Relaxed structures from a DFT study of the reaction O-Zr(C5H5)(NMe2)2* + H2O → O-Zr(C5H5)(NMe2)(OH)* + HNMe2 (co-reactant's ligand exchange; following O-H* + ZrCp(NMe2)3 → O-Zr(C5H5)(NMe2)2* + HNMe2; the grafted Zr is bonded to one O and one OH of the surface) on amorphous HfO2 with 6.7 OH per nm²

They can include metastable forms, forms that only their symmetry keeps from distorting, and reference structures, such as a clean host or a free molecule. Many lattices were held, and may come from another functional. Learned potentials proposed many of the starting structures, and made any amorphous part.

A slab (9 C, 30 H, 28 Hf, 2 N, 63 O and 1 Zr atoms), relaxed in r2SCAN+rVV10 with the first 49 atoms held:
133
Lattice="11.0452 0 0 -0.3012 10.8186 0 0 0 30" pbc="T T F"
H 3.936 6.808 6
O 4.147 7.473 6.655
H 0.503 1.544 7.021
H 2.618 3.776 7.005
O 1.034 0.885 7.479
O 1.971 3.436 7.627
H 6.892 8.544 7.691
O 1.544 9.102 7.87
O 9.528 8.735 8.066
Hf 3.057 7.979 8.209
H 4.377 10.627 8.22
O 2.018 6.307 8.3
O 4.565 9.685 8.312
O 6.901 8.257 8.61
Hf -0.088 9.996 8.559
O 10.165 4.413 8.75
Hf 2.333 1.742 8.914
O 4.261 1.958 8.916
Hf 1.026 4.792 8.981
H 6.879 6.044 8.958
O 9.872 0.572 9.287
O 6.962 5.309 9.578
O 7.571 2.533 9.751
Hf 8.725 8.243 9.782
O 1.72 0.124 9.932
Hf 5.617 9.168 10.042
O 1.548 3.061 10.13
Hf 8.717 4.309 10.109
O 3.958 7.954 10.117
Hf 5.618 2.347 10.356
O 9.403 6.454 10.389
O 10.53 9.066 10.431
O 5.564 0.263 10.567
Hf 8.797 1.012 10.78
O 7.66 9.826 10.836
O 0.983 5.385 10.872
O 5.046 4.194 10.951
O 6.887 7.56 10.973
O 9.74 2.813 11.216
Hf 6.206 5.764 11.69
O 1.466 8.172 11.661
Hf 0.733 10.249 11.7
Hf -0.152 6.857 11.828
Hf 0.517 3.438 11.92
O 7.726 4.499 11.956
O 4.279 2.079 12.061
O 6.846 1.814 12.203
Hf 3.387 7.977 12.179
O 5.192 9.052 12.168
O 9.967 0.169 12.259
O 0.992 1.486 12.348
O 4.173 6.119 12.337
O 2.784 10.184 12.549
Hf 5.162 0.302 12.627
O 10.286 5.04 12.596
Hf 7.382 8.7 12.742
Hf 4.03 3.977 12.812
O 9.415 8.097 12.796
O 2.07 3.947 13.16
O 6.737 6.899 13.466
O 6.701 10.468 13.477
Hf 7.484 3.142 13.59
O 5.806 4.297 13.587
O 0.443 9.911 13.728
O 0.398 6.853 13.919
Hf 10.791 1.066 13.984
O -0.053 3.167 14.234
O 3.03 8.132 14.247
O 8.871 1.742 14.26
O 4.457 0.093 14.522
Hf 10.215 5.14 14.58
Hf 10.142 8.61 14.749
O 8.284 4.701 14.808
O 7.941 8.777 14.837
Hf 2.25 10.099 14.751
H 5.791 4.893 14.925
O 6.565 1.882 15.047
O 3.908 2.832 14.998
O 3.205 5.259 15.037
Hf 7.909 0.146 15.138
O 1.567 1.222 15.08
Hf 1.894 3.302 15.162
Hf 1.913 6.839 15.331
Hf 7.416 6.701 15.379
O 9.627 10.532 15.393
O 9.464 6.84 15.591
O 5.868 5.336 15.844
O 1 8.647 15.849
O 0.718 5.079 15.895
Hf 4.904 1.385 16.002
H 9.847 2.763 16.344
O 3.111 10.747 16.693
O 6.214 10.771 16.685
Hf 4.152 4.739 16.828
O 6.707 7.622 16.997
H 6.099 9.863 17.02
O 2.41 3.626 17.137
O 2.705 6.358 17.25
H 2.81 0.027 17.437
C 10.005 3.037 17.379
O 5.069 2.874 17.49
H 8.601 4.739 17.625
H 6.172 7.099 17.62
H 2.916 6.969 17.962
H 0.463 1.55 18.072
H 5.771 3.017 18.134
C 9.347 4.085 18.058
H 9.893 8.189 18.111
Zr 0.847 4.758 18.167
C 10.856 2.383 18.3
H 9.181 6.599 18.337
O 5.006 5.611 18.428
H 1.307 8.505 18.428
N 0.22 6.698 18.725
C 9.932 7.277 18.731
H 3.273 2.944 19.185
H 4.498 5.686 19.244
C 1.131 7.731 19.195
C 9.779 4.074 19.407
H 2.088 7.312 19.526
C 10.705 3.016 19.556
N 2.14 4.597 19.847
H 9.631 7.576 19.75
C 2.99 3.449 20.108
H 0.711 8.242 20.076
H 9.46 4.757 20.182
H 0.168 2.741 20.47
H 3.913 3.737 20.639
H 2.483 2.711 20.759
H 1.024 5.968 21.008
C 1.73 5.146 21.13
H 2.596 5.51 21.707
H 1.242 4.379 21.761

A slab (9 C, 30 H, 28 Hf, 2 N, 63 O and 1 Zr atoms), relaxed in r2SCAN+rVV10 with the first 49 atoms held:
133
Lattice="11.0452 0 0 -0.3012 10.8186 0 0 0 30" pbc="T T F"
H 3.936 6.808 6
O 4.146 7.474 6.655
H 0.503 1.544 7.021
H 2.618 3.776 7.006
O 1.034 0.885 7.479
O 1.971 3.436 7.627
H 6.892 8.544 7.691
O 1.544 9.102 7.87
O 9.528 8.735 8.066
Hf 3.057 7.979 8.209
H 4.377 10.627 8.22
O 2.018 6.307 8.3
O 4.565 9.685 8.312
O 6.901 8.256 8.61
Hf -0.088 9.996 8.558
O 10.165 4.413 8.75
Hf 2.333 1.742 8.914
O 4.261 1.958 8.916
Hf 1.026 4.792 8.981
H 6.879 6.044 8.958
O 9.872 0.572 9.287
O 6.962 5.309 9.578
O 7.57 2.533 9.751
Hf 8.725 8.243 9.782
O 1.72 0.124 9.932
Hf 5.617 9.168 10.042
O 1.548 3.061 10.13
Hf 8.717 4.309 10.109
O 3.958 7.954 10.117
Hf 5.618 2.347 10.356
O 9.403 6.454 10.39
O 10.53 9.066 10.431
O 5.564 0.263 10.567
Hf 8.797 1.012 10.78
O 7.66 9.826 10.836
O 0.983 5.385 10.872
O 5.046 4.194 10.951
O 6.887 7.56 10.973
O 9.74 2.813 11.216
Hf 6.206 5.764 11.69
O 1.466 8.172 11.661
Hf 0.732 10.249 11.7
Hf -0.152 6.857 11.828
Hf 0.517 3.438 11.92
O 7.726 4.499 11.956
O 4.279 2.08 12.061
O 6.846 1.814 12.203
Hf 3.387 7.977 12.179
O 5.192 9.052 12.168
O 9.964 0.158 12.26
O 0.985 1.475 12.339
O 4.177 6.113 12.332
Hf 5.151 0.3 12.639
O 10.297 5.039 12.595
O 2.798 10.176 12.551
Hf 7.387 8.699 12.738
Hf 4.034 3.995 12.791
O 9.416 8.091 12.796
O 2.085 3.886 13.142
O 6.745 6.89 13.462
O 6.696 10.461 13.479
Hf 7.492 3.132 13.595
O 5.798 4.277 13.61
O 0.461 9.906 13.732
O 0.404 6.868 13.916
Hf 10.793 1.058 13.985
O -0.069 3.156 14.214
O 3.032 8.116 14.243
O 8.87 1.733 14.251
O 4.439 0.165 14.529
Hf 10.24 5.157 14.582
O 8.289 4.714 14.797
Hf 10.174 8.601 14.751
O 7.95 8.765 14.832
Hf 2.274 10.099 14.752
H 5.825 4.918 14.896
O 3.21 5.198 14.977
Hf 7.915 0.14 15.13
O 1.57 1.224 15.068
O 6.586 1.88 15.088
Hf 1.856 3.312 15.128
O 3.902 2.867 15.178
Hf 7.45 6.709 15.365
Hf 1.944 6.801 15.361
O 9.631 10.521 15.389
O 9.485 6.843 15.62
O 0.769 5.046 15.815
O 5.893 5.358 15.833
O 1.011 8.61 15.862
Hf 4.951 1.373 16.115
Hf 4.211 4.592 16.704
O 3.117 10.722 16.706
O 6.241 10.706 16.689
H 7.951 3.356 16.794
O 6.723 7.645 16.997
H 6.142 9.781 16.983
O 2.371 3.557 17.208
O 3.033 6.429 17.153
H 2.781 0.011 17.419
O 5.096 2.862 17.496
H 1.69 4.135 17.576
H 6.159 7.11 17.569
C 8.141 3.343 17.859
H 3.088 6.98 17.937
H 8.214 1.17 18.351
H 8.13 5.52 18.378
O 5.04 5.161 18.561
C 8.276 2.2 18.677
C 8.217 4.487 18.695
H 3.7 0.688 19.33
H 4.617 5.647 19.273
Zr 6.086 3.311 19.369
H 5.462 10.194 19.608
H 3.681 2.39 19.81
N 5.562 1.435 20.018
C 8.442 2.635 20.018
C 8.418 4.048 20.026
C 4.114 1.408 20.058
C 6.12 0.142 20.317
H 7.209 0.163 20.263
H 6.144 6.204 20.535
H 8.554 2.002 20.887
H 8.504 4.679 20.9
H 3.73 1.135 21.053
N 5.531 4.278 21.172
H 5.534 10.621 21.327
C 5.812 5.675 21.435
H 4.936 6.21 21.843
H 6.617 5.795 22.184
H 5.102 2.544 22.282
C 5.294 3.606 22.434
H 4.43 4.04 22.967
H 6.16 3.696 23.116

A slab (9 C, 30 H, 28 Hf, 2 N, 63 O and 1 Zr atoms), relaxed in r2SCAN+rVV10 with the first 49 atoms held:
133
Lattice="11.0452 0 0 -0.3012 10.8186 0 0 0 30" pbc="T T F"
H 3.936 6.808 6
O 4.147 7.473 6.655
H 0.503 1.544 7.021
H 2.618 3.776 7.005
O 1.034 0.885 7.479
O 1.971 3.436 7.627
H 6.892 8.544 7.691
O 1.544 9.102 7.87
O 9.528 8.735 8.066
Hf 3.057 7.979 8.209
H 4.377 10.627 8.22
O 2.018 6.307 8.3
O 4.565 9.685 8.312
O 6.901 8.257 8.61
Hf -0.088 9.996 8.559
O 10.165 4.413 8.75
Hf 2.333 1.742 8.914
O 4.261 1.958 8.916
Hf 1.026 4.792 8.981
H 6.879 6.044 8.958
O 9.872 0.572 9.287
O 6.962 5.309 9.578
O 7.571 2.533 9.751
Hf 8.725 8.243 9.782
O 1.72 0.124 9.932
Hf 5.617 9.168 10.042
O 1.548 3.061 10.13
Hf 8.717 4.309 10.109
O 3.958 7.954 10.117
Hf 5.618 2.347 10.356
O 9.403 6.454 10.389
O 10.53 9.066 10.431
O 5.564 0.263 10.567
Hf 8.797 1.012 10.78
O 7.66 9.826 10.836
O 0.983 5.385 10.872
O 5.046 4.194 10.951
O 6.887 7.56 10.973
O 9.74 2.813 11.216
Hf 6.206 5.764 11.69
O 1.466 8.172 11.661
Hf 0.733 10.249 11.7
Hf -0.152 6.857 11.828
Hf 0.517 3.438 11.92
O 7.726 4.499 11.956
O 4.279 2.079 12.061
O 6.846 1.814 12.203
Hf 3.387 7.977 12.179
O 5.192 9.052 12.168
O 9.973 0.169 12.255
O 0.994 1.48 12.337
O 4.176 6.116 12.33
Hf 5.175 0.303 12.628
O 10.281 5.034 12.575
O 2.796 10.175 12.556
Hf 4.025 4.001 12.761
O 9.403 8.111 12.785
Hf 7.372 8.654 12.769
O 2.085 3.887 13.151
O 6.77 6.851 13.499
O 6.703 10.445 13.482
Hf 7.484 3.147 13.605
O 5.772 4.252 13.6
O 0.454 9.916 13.724
O 0.407 6.864 13.881
Hf 10.792 1.068 13.977
O 8.864 1.739 14.247
O -0.07 3.157 14.206
O 3.037 8.117 14.252
O 4.446 0.14 14.525
Hf 10.206 5.151 14.556
Hf 10.153 8.615 14.722
Hf 2.254 10.093 14.741
O 8.268 4.701 14.815
H 5.781 4.909 14.886
O 7.932 8.758 14.895
O 3.187 5.201 15.002
Hf 7.912 0.149 15.126
O 1.571 1.229 15.066
O 6.569 1.879 15.082
Hf 1.849 3.332 15.142
O 3.889 2.86 15.265
Hf 1.905 6.802 15.341
O 9.626 10.532 15.383
Hf 7.428 6.703 15.517
O 9.488 6.853 15.52
O 0.732 5.051 15.804
O 5.846 5.33 15.821
O 0.981 8.618 15.84
Hf 4.929 1.342 16.069
H 5.19 7.817 16.479
O 3.112 10.692 16.696
O 6.233 10.71 16.683
Hf 4.166 4.665 16.775
O 6.101 7.821 16.808
H 6.096 9.757 16.886
O 2.952 6.493 17.13
O 2.337 3.587 17.228
H 9.593 4.934 17.397
H 2.486 10.81 17.419
O 5.047 2.814 17.575
H 1.655 4.156 17.608
H 7.99 4.185 17.593
N 7.99 6.285 17.729
C 8.638 4.993 17.946
H 9.88 7.273 17.858
H 3.064 6.922 17.983
H 8.475 8.339 17.996
C 8.86 7.344 18.26
H 4.079 9.188 18.309
H 5.563 2.929 18.379
O 4.912 5.454 18.467
H 8.859 4.828 19.009
Zr 6.178 6.767 19.007
H 6.528 10.025 19.007
C 4.621 8.884 19.197
H 8.951 7.291 19.361
C 5.92 9.319 19.556
H 5.728 3.873 20.023
H 3.217 7.479 20.225
C 4.17 7.993 20.2
H 7.451 3.434 20.253
N 6.954 5.502 20.492
C 6.632 4.094 20.595
C 6.267 8.694 20.774
C 5.188 7.868 21.168
H 7.186 8.849 21.322
H 8.846 5.282 21.429
C 7.903 5.849 21.526
H 8.163 6.909 21.498
H 6.428 3.815 21.642
H 5.156 7.239 22.046
H 7.507 5.628 22.533

A slab (9 C, 32 H, 28 Hf, 2 N, 64 O and 1 Zr atoms), relaxed in r2SCAN+rVV10 with the first 49 atoms held:
136
Lattice="11.0452 0 0 -0.3012 10.8186 0 0 0 30" pbc="T T F"
H 3.936 6.808 6
O 4.146 7.474 6.655
H 0.503 1.544 7.021
H 2.618 3.776 7.006
O 1.034 0.885 7.479
O 1.971 3.436 7.627
H 6.892 8.544 7.691
O 1.544 9.102 7.87
O 9.528 8.735 8.066
Hf 3.057 7.979 8.209
H 4.377 10.627 8.22
O 2.018 6.307 8.3
O 4.565 9.685 8.312
O 6.901 8.256 8.61
Hf -0.088 9.996 8.558
O 10.165 4.413 8.75
Hf 2.333 1.742 8.914
O 4.261 1.958 8.916
Hf 1.026 4.792 8.981
H 6.879 6.044 8.958
O 9.872 0.572 9.287
O 6.962 5.309 9.578
O 7.57 2.533 9.751
Hf 8.725 8.243 9.782
O 1.72 0.124 9.932
Hf 5.617 9.168 10.042
O 1.548 3.061 10.13
Hf 8.717 4.309 10.109
O 3.958 7.954 10.117
Hf 5.618 2.347 10.356
O 9.403 6.454 10.39
O 10.53 9.066 10.431
O 5.564 0.263 10.567
Hf 8.797 1.012 10.78
O 7.66 9.826 10.836
O 0.983 5.385 10.872
O 5.046 4.194 10.951
O 6.887 7.56 10.973
O 9.74 2.813 11.216
Hf 6.206 5.764 11.69
O 1.466 8.172 11.661
Hf 0.732 10.249 11.7
Hf -0.152 6.857 11.828
Hf 0.517 3.438 11.92
O 7.726 4.499 11.956
O 4.279 2.08 12.061
O 6.846 1.814 12.203
Hf 3.387 7.977 12.179
O 5.192 9.052 12.168
O 9.992 0.159 12.232
O 1.002 1.484 12.339
O 4.179 6.116 12.332
Hf 5.195 0.304 12.634
O 10.279 5.032 12.573
O 2.792 10.163 12.552
Hf 4.025 3.998 12.763
O 9.397 8.114 12.789
Hf 7.366 8.673 12.783
O 2.081 3.892 13.155
O 6.777 6.855 13.509
O 6.695 10.45 13.528
Hf 7.482 3.138 13.6
O 5.773 4.255 13.6
O 0.451 9.91 13.72
O 0.404 6.863 13.88
Hf 10.786 1.061 13.957
O 8.856 1.715 14.189
O -0.08 3.15 14.214
O 3.037 8.118 14.256
O 4.406 0.184 14.502
Hf 10.204 5.146 14.553
Hf 10.152 8.607 14.723
Hf 2.249 10.092 14.73
O 8.281 4.654 14.852
H 5.792 4.885 14.897
O 7.94 8.762 14.923
O 3.188 5.203 15.005
O 1.55 1.23 15.077
O 6.57 1.901 15.109
Hf 1.848 3.325 15.141
Hf 7.93 0.165 15.203
O 3.881 2.864 15.275
Hf 1.903 6.801 15.34
O 9.653 10.53 15.386
Hf 7.415 6.707 15.518
O 9.475 6.839 15.512
O 0.726 5.049 15.804
O 5.857 5.304 15.835
O 0.971 8.607 15.843
Hf 4.925 1.324 16.072
H 5.13 7.711 16.442
O 6.107 10.616 16.607
H 8.46 2.444 16.701
H 5.959 9.652 16.75
O 3.089 10.678 16.684
Hf 4.16 4.652 16.773
O 6.038 7.801 16.767
O 8.631 1.547 17.03
H 9.592 1.453 17.07
O 2.951 6.49 17.128
O 2.318 3.593 17.234
H 9.536 4.932 17.388
H 2.461 10.783 17.406
O 5.024 2.797 17.585
H 1.645 4.189 17.588
H 7.915 4.249 17.72
N 7.987 6.342 17.747
H 9.89 7.311 17.836
C 8.616 5.047 17.987
H 3.047 6.912 17.986
H 8.494 8.393 17.973
C 8.876 7.4 18.25
H 4.052 9.175 18.296
H 5.507 2.894 18.411
O 4.902 5.449 18.47
H 6.513 10.034 18.886
H 8.889 4.918 19.042
Zr 6.152 6.779 19.005
C 4.619 8.899 19.177
H 8.975 7.366 19.35
C 5.927 9.349 19.482
H 5.741 3.878 20.028
H 7.471 3.47 20.25
C 4.2 8.037 20.218
H 3.249 7.524 20.289
N 6.936 5.528 20.499
C 6.642 4.113 20.599
C 6.311 8.764 20.709
C 5.249 7.945 21.16
H 7.247 8.936 21.223
H 8.836 5.349 21.432
C 7.88 5.894 21.532
H 8.116 6.959 21.505
H 6.448 3.826 21.646
H 5.245 7.347 22.059
H 7.492 5.66 22.539

A slab (9 C, 32 H, 28 Hf, 2 N, 64 O and 1 Zr atoms), relaxed in r2SCAN+rVV10 with the first 49 atoms held:
136
Lattice="11.0452 0 0 -0.3012 10.8186 0 0 0 30" pbc="T T F"
H 3.936 6.808 6
O 4.146 7.474 6.655
H 0.503 1.544 7.021
H 2.618 3.776 7.006
O 1.034 0.885 7.479
O 1.971 3.436 7.627
H 6.892 8.544 7.691
O 1.544 9.102 7.87
O 9.528 8.735 8.066
Hf 3.057 7.979 8.209
H 4.377 10.627 8.22
O 2.018 6.307 8.3
O 4.565 9.685 8.312
O 6.901 8.256 8.61
Hf -0.088 9.996 8.558
O 10.165 4.413 8.75
Hf 2.333 1.742 8.914
O 4.261 1.958 8.916
Hf 1.026 4.792 8.981
H 6.879 6.044 8.958
O 9.872 0.572 9.287
O 6.962 5.309 9.578
O 7.57 2.533 9.751
Hf 8.725 8.243 9.782
O 1.72 0.124 9.932
Hf 5.617 9.168 10.042
O 1.548 3.061 10.13
Hf 8.717 4.309 10.109
O 3.958 7.954 10.117
Hf 5.618 2.347 10.356
O 9.403 6.454 10.39
O 10.53 9.066 10.431
O 5.564 0.263 10.567
Hf 8.797 1.012 10.78
O 7.66 9.826 10.836
O 0.983 5.385 10.872
O 5.046 4.194 10.951
O 6.887 7.56 10.973
O 9.74 2.813 11.216
Hf 6.206 5.764 11.69
O 1.466 8.172 11.661
Hf 0.732 10.249 11.7
Hf -0.152 6.857 11.828
Hf 0.517 3.438 11.92
O 7.726 4.499 11.956
O 4.279 2.08 12.061
O 6.846 1.814 12.203
Hf 3.387 7.977 12.179
O 5.192 9.052 12.168
O 9.981 0.174 12.244
O 1.009 1.491 12.348
O 4.194 6.129 12.354
O 2.777 10.171 12.549
O 10.26 5.036 12.561
Hf 5.19 0.31 12.652
Hf 4.035 3.959 12.829
O 9.4 8.124 12.799
Hf 7.381 8.699 12.764
O 2.061 4.016 13.13
O 6.81 6.869 13.508
O 6.731 10.465 13.51
Hf 7.474 3.153 13.574
O 5.809 4.333 13.608
O 0.448 9.911 13.721
O 0.404 6.853 13.88
Hf 10.781 1.063 13.968
O -0.066 3.158 14.177
O 8.867 1.77 14.252
O 3.034 8.108 14.262
O 4.45 0.044 14.517
Hf 10.222 5.148 14.536
Hf 10.161 8.626 14.73
Hf 2.262 10.087 14.731
O 3.835 2.791 14.853
O 8.29 4.681 14.87
H 5.812 4.931 14.924
O 7.917 8.758 14.94
O 6.508 1.897 14.974
O 1.534 1.223 15.08
Hf 1.859 3.312 15.08
O 3.225 5.197 15.081
Hf 7.905 0.207 15.201
Hf 1.914 6.781 15.337
Hf 7.444 6.719 15.437
O 9.618 10.533 15.365
O 9.484 6.841 15.517
O 0.727 5.03 15.804
O 0.962 8.595 15.844
O 5.88 5.374 15.861
Hf 4.856 1.452 16
H 8.728 2.493 16.398
H 5.115 7.795 16.367
O 3.057 10.782 16.694
O 6.104 10.759 16.659
Hf 4.212 4.648 16.841
O 5.999 7.835 16.767
H 5.878 9.819 16.779
O 8.414 1.785 16.986
O 2.369 3.54 17.172
O 2.862 6.513 17.179
H 2.661 0.219 17.309
H 7.537 2.094 17.267
O 5.04 2.902 17.354
H 1.666 4.154 17.431
H 9.714 5.316 17.397
H 9.897 7.664 17.653
H 8.208 4.47 17.802
N 8.086 6.57 17.908
H 2.838 6.99 18.01
H 8.476 8.662 17.984
C 8.838 5.329 18.059
C 8.964 7.71 18.229
H 4.171 9.556 18.422
O 4.897 5.603 18.506
Zr 6.116 6.996 18.77
H 6.703 10.161 19.013
H 9.24 5.193 19.079
C 4.743 9.137 19.244
H 9.243 7.738 19.295
C 6.087 9.463 19.564
H 7.42 4.749 19.723
H 5.292 4.015 20.178
H 3.305 7.74 20.226
C 4.287 8.194 20.191
N 6.92 5.321 20.401
C 6.469 8.697 20.683
C 5.888 4.44 20.984
H 8.668 6.358 20.973
C 5.353 7.903 21.067
H 7.434 8.72 21.171
C 7.898 5.728 21.421
H 6.35 3.638 21.573
H 5.235 5.022 21.637
H 8.378 4.861 21.89
H 5.312 7.224 21.907
H 7.39 6.302 22.198

A slab (9 C, 32 H, 28 Hf, 2 N, 64 O and 1 Zr atoms), relaxed in r2SCAN+rVV10 with the first 49 atoms held:
136
Lattice="11.0452 0 0 -0.3012 10.8186 0 0 0 30" pbc="T T F"
H 3.936 6.808 6
O 4.146 7.474 6.655
H 0.503 1.544 7.021
H 2.618 3.776 7.006
O 1.034 0.885 7.479
O 1.971 3.436 7.627
H 6.892 8.544 7.691
O 1.544 9.102 7.87
O 9.528 8.735 8.066
Hf 3.057 7.979 8.209
H 4.377 10.627 8.22
O 2.018 6.307 8.3
O 4.565 9.685 8.312
O 6.901 8.256 8.61
Hf -0.088 9.996 8.558
O 10.165 4.413 8.75
Hf 2.333 1.742 8.914
O 4.261 1.958 8.916
Hf 1.026 4.792 8.981
H 6.879 6.044 8.958
O 9.872 0.572 9.287
O 6.962 5.309 9.578
O 7.57 2.533 9.751
Hf 8.725 8.243 9.782
O 1.72 0.124 9.932
Hf 5.617 9.168 10.042
O 1.548 3.061 10.13
Hf 8.717 4.309 10.109
O 3.958 7.954 10.117
Hf 5.618 2.347 10.356
O 9.403 6.454 10.39
O 10.53 9.066 10.431
O 5.564 0.263 10.567
Hf 8.797 1.012 10.78
O 7.66 9.826 10.836
O 0.983 5.385 10.872
O 5.046 4.194 10.951
O 6.887 7.56 10.973
O 9.74 2.813 11.216
Hf 6.206 5.764 11.69
O 1.466 8.172 11.661
Hf 0.732 10.249 11.7
Hf -0.152 6.857 11.828
Hf 0.517 3.438 11.92
O 7.726 4.499 11.956
O 4.279 2.08 12.061
O 6.846 1.814 12.203
Hf 3.387 7.977 12.179
O 5.192 9.052 12.168
O 9.976 0.174 12.252
O 1.008 1.486 12.345
O 4.197 6.13 12.353
Hf 5.157 0.303 12.641
O 10.258 5.037 12.566
O 2.788 10.181 12.551
Hf 4.04 3.962 12.832
O 9.406 8.132 12.785
Hf 7.385 8.687 12.751
O 2.069 4.004 13.124
O 6.817 6.865 13.507
O 6.72 10.465 13.471
Hf 7.485 3.152 13.579
O 5.817 4.326 13.608
O 0.456 9.921 13.724
O 0.41 6.856 13.873
Hf 10.785 1.068 13.975
O -0.059 3.156 14.165
O 8.868 1.763 14.259
O 3.037 8.121 14.258
O 4.47 0.063 14.53
Hf 10.218 5.141 14.542
Hf 10.165 8.638 14.722
Hf 2.271 10.1 14.745
O 3.85 2.796 14.871
O 8.283 4.68 14.901
H 5.817 4.947 14.915
O 7.909 8.771 14.905
O 6.553 1.909 15.025
Hf 7.885 0.191 15.13
O 1.544 1.223 15.082
Hf 1.865 3.315 15.079
O 3.225 5.213 15.053
Hf 1.912 6.79 15.327
Hf 7.448 6.739 15.445
O 9.603 10.541 15.371
O 9.481 6.851 15.468
O 0.734 5.036 15.786
O 5.876 5.393 15.849
O 0.969 8.611 15.837
Hf 4.884 1.46 16.023
H 5.134 7.775 16.441
O 3.091 10.784 16.704
O 6.188 10.799 16.686
H 7.853 3.741 16.791
Hf 4.192 4.687 16.829
O 6.032 7.838 16.8
H 5.969 9.866 16.864
O 2.362 3.559 17.162
O 2.848 6.515 17.17
H 2.716 0.201 17.35
O 4.999 2.922 17.373
H 1.649 4.156 17.433
H 9.671 8.405 17.384
H 10.205 6.21 17.513
H 6.687 3.185 17.617
O 7.645 3.426 17.688
H 8.038 9.023 17.692
N 8.256 6.906 17.932
H 2.864 6.986 18.005
C 8.775 8.283 18.012
H 9.122 4.977 18.162
C 9.395 6.03 18.226
O 4.912 5.63 18.454
H 4.141 9.383 18.692
Zr 6.223 6.942 18.793
H 9.099 8.537 19.035
H 9.813 6.23 19.224
H 6.649 10.125 19.217
H 7.597 4.638 19.303
C 4.774 8.952 19.46
H 5.574 3.717 19.716
C 6.109 9.348 19.74
N 7.111 5.112 20.078
H 3.487 7.389 20.404
C 4.427 7.923 20.364
C 6.13 4.116 20.562
C 6.597 8.538 20.783
H 8.712 6.258 20.863
H 6.645 3.3 21.082
C 8.076 5.421 21.146
C 5.556 7.646 21.163
H 7.583 8.592 21.225
H 5.431 4.592 21.254
H 8.709 4.556 21.377
H 5.605 6.905 21.949
H 7.529 5.696 22.05

A slab (9 C, 32 H, 28 Hf, 2 N, 64 O and 1 Zr atoms), relaxed in r2SCAN+rVV10 with the first 49 atoms held:
136
Lattice="11.0452 0 0 -0.3012 10.8186 0 0 0 30" pbc="T T F"
H 3.936 6.808 6
O 4.146 7.474 6.655
H 0.503 1.544 7.021
H 2.618 3.776 7.006
O 1.034 0.885 7.479
O 1.971 3.436 7.627
H 6.892 8.544 7.691
O 1.544 9.102 7.87
O 9.528 8.735 8.066
Hf 3.057 7.979 8.209
H 4.377 10.627 8.22
O 2.018 6.307 8.3
O 4.565 9.685 8.312
O 6.901 8.256 8.61
Hf -0.088 9.996 8.558
O 10.165 4.413 8.75
Hf 2.333 1.742 8.914
O 4.261 1.958 8.916
Hf 1.026 4.792 8.981
H 6.879 6.044 8.958
O 9.872 0.572 9.287
O 6.962 5.309 9.578
O 7.57 2.533 9.751
Hf 8.725 8.243 9.782
O 1.72 0.124 9.932
Hf 5.617 9.168 10.042
O 1.548 3.061 10.13
Hf 8.717 4.309 10.109
O 3.958 7.954 10.117
Hf 5.618 2.347 10.356
O 9.403 6.454 10.39
O 10.53 9.066 10.431
O 5.564 0.263 10.567
Hf 8.797 1.012 10.78
O 7.66 9.826 10.836
O 0.983 5.385 10.872
O 5.046 4.194 10.951
O 6.887 7.56 10.973
O 9.74 2.813 11.216
Hf 6.206 5.764 11.69
O 1.466 8.172 11.661
Hf 0.732 10.249 11.7
Hf -0.152 6.857 11.828
Hf 0.517 3.438 11.92
O 7.726 4.499 11.956
O 4.279 2.08 12.061
O 6.846 1.814 12.203
Hf 3.387 7.977 12.179
O 5.192 9.052 12.168
O 9.975 0.17 12.252
O 1 1.48 12.337
O 4.189 6.122 12.341
Hf 5.167 0.301 12.634
O 10.264 5.033 12.57
O 2.797 10.182 12.559
Hf 4.032 3.985 12.789
O 9.408 8.134 12.788
Hf 7.382 8.664 12.764
O 2.079 3.921 13.129
O 6.818 6.852 13.511
O 6.711 10.451 13.48
Hf 7.489 3.148 13.596
O 5.798 4.283 13.586
O 0.46 9.923 13.724
O 0.422 6.852 13.864
Hf 10.786 1.065 13.97
O -0.069 3.148 14.175
O 8.861 1.742 14.251
O 3.036 8.129 14.251
O 4.463 0.128 14.533
Hf 10.21 5.135 14.549
Hf 10.165 8.634 14.727
Hf 2.268 10.105 14.743
H 5.765 4.971 14.836
O 8.274 4.671 14.912
O 7.901 8.759 14.918
O 3.177 5.213 14.983
Hf 7.894 0.16 15.133
O 1.558 1.227 15.071
O 6.567 1.889 15.067
O 3.878 2.852 15.095
Hf 1.849 3.326 15.103
Hf 1.904 6.805 15.319
O 9.5 6.846 15.44
O 9.609 10.537 15.371
Hf 7.457 6.733 15.506
O 0.731 5.028 15.794
O 5.81 5.415 15.764
O 0.976 8.627 15.83
Hf 4.911 1.413 16.056
H 5.228 7.593 16.688
O 3.117 10.75 16.709
O 6.214 10.761 16.71
Hf 4.164 4.702 16.758
O 6.154 7.644 16.966
H 6.026 9.84 16.966
O 2.915 6.525 17.11
O 2.39 3.535 17.182
H 7.555 4.389 17.158
H 2.77 0.075 17.407
H 9.796 8.411 17.35
O 5.151 2.922 17.47
H 1.698 4.071 17.592
H 10.422 6.289 17.593
H 8.122 8.971 17.583
H 6.011 3.37 17.799
N 8.407 6.887 17.873
C 8.874 8.271 17.944
O 7.15 4.439 18.034
H 3.045 6.885 17.99
H 9.35 5.008 18.183
C 9.567 6.075 18.248
O 4.758 5.516 18.479
Zr 6.454 6.359 18.893
H 4.341 8.935 18.898
H 9.152 8.564 18.97
H 6.9 9.618 19.206
H 9.901 6.302 19.276
C 5.024 8.506 19.623
H 7.887 4.3 19.764
C 6.383 8.86 19.775
H 5.757 3.512 20.137
N 7.4 4.765 20.535
C 4.728 7.498 20.559
H 3.784 6.983 20.668
C 6.94 8.053 20.785
C 6.359 3.827 20.99
H 7.961 8.089 21.142
H 9.133 5.732 21.23
C 5.907 7.203 21.269
H 6.802 2.943 21.468
C 8.344 5.081 21.608
H 5.706 4.321 21.713
H 8.802 4.171 22.016
H 5.988 6.493 22.077
H 7.832 5.596 22.424
